A Zn atom (bonded to 4 O; 3.17 Å from the defect) at an O vacancy holding one H (charge -1; as H on metal; the missing O was bonded to 1 In and 3 Zn; nearest metals Zn at 2.0 Å, Zn at 2.2 Å, In at 2.2 Å, Zn at 2.4 Å and Zn at 3.2 Å) in a-In–Ga–Zn–O with cation ratio In:Ga:Zn = 2:1:3 was studied in LAK on r2SCAN geometries (remark: such values missed their lab check; a learned potential made the glass; it may ionize in a larger cell; metals trap two of the electrons, and in HSE06 such forms are almost never as stable as charge +1), where its nuclear quadrupole coupling constant C_Q of ⁶⁷Zn equals 17.0 MHz.
Within r2SCAN with HSE06 band edges, C on O's site in cubic Sc2O3 (space group Ia-3) (remark: an unsure finite-size correction; the host's gap may be too narrow) is found to have a transition level ε(6+/4+) measured from the VBM of 1.40 eV and a transition level ε(6+/4+) measured down from the CBM of 4.29 eV.
Within RPBE//r2SCAN+rVV10, the reaction SiF4(g) → SiF3* + F* (dissociative adsorption) at two neighbouring top atoms (bare C and bare C) on otherwise H-covered 4H-SiC(000-1) (0.98 nm² cell) (remark: not checked against measurements) is found to have an adsorption energy before reaction (negative if bound) of 0.16 eV and a reaction energy relative to the separated reactants of -1.14 eV.
The reaction Hf(HCOO)3* + F* + HCOOH(g) → Hf(HCOO)4* + HF(g) at the added Hf atom (originally bonded to 6 F) on HfF₄(100) with a single HfF₄ unit added (1.52 nm² slab cell) was studied in r2SCAN+rVV10 (remark: not checked against measurements), where its energy change on ligand uptake equals 0.24 eV.
SnSSe(S-Sn-Se)/PtSe₂ on sliding AbC AbC → AbC BcA, SnSSe on top and its atoms listed from the bottom (site letters run upward, cations lowercase and anions uppercase, layers constrained to equal in-plane lattice constants) was studied in optB86b-vdW (remark: not checked against measurements; sensitive to the choice of valence shells), where its AbC AbC stacking interlayer binding energy equals 22.93 meV Å⁻², its barrier for layer sliding away from the AbC AbC registry equals 33.16 meV per unit cell, its sliding barrier per area out of AbC AbC stacking equals 2.753 meV Å⁻², its interlayer sliding barrier out of the AbC BcA stacking equals 20.82 meV per unit cell and its maximum interlayer shear stress for sliding out of AbC AbC stacking equals 645 MPa.
Within rev-vdW-DF2, the reaction Rh(acac)(cod)* → Rh(cyclo[CH2CH2CHCHCH2CHCHCH])(acac)* + H* on Rh(211) precovered with 4.5 Si per nm² (1.78 nm² cell, acac: acetylacetonate, cod: 1,5-cyclooctadiene) (remark: this method missed its lab check on clean surfaces' barriers; the clean surface was searched harder than the layer; it binds differently on the clean surface) is found to have a ΔE_TS relative to the clean surface (gas-phase reference for both) of 0.85 eV.
The point defect Sb_Mg in MgZn₃Se₄ (space group No. 215) (atomically ordered alloy) was studied in DD-RSH-CAM, where its nearest-neighbor Sb-Se distance (charge state 0) equals 2.72 Å, its Δr(Sb) from the lattice site, q = 0 equals 0.78 Å, its nearest-neighbor Sb-Zn distance (charge state -1) equals 2.65 Å and its Δr(Sb) from the lattice site, q = -1 equals 0.76 Å.
Within rev-vdW-DF2, the reaction (Cp)* → cyclo[CCHCHCHCH]* + H* on Co/Si-terminated CoSi(100) precovered with 15.4 Si per nm² (slab cell with a surface area of 1.17 nm²) (remark: not checked against measurements; the surface itself rearranges; the layer rearranges into a higher form than its reference, and a lower one may exist) is found to have a ΔE_rxn (species adsorbed separately) of 0.18 eV.